Computed values

Calculations on Si: the Si(001) surface with 1 As, 2 Cl and 2 H added, structure 28cb8e with DFT-r2SCAN yield an energy from the start of -5.20 eV.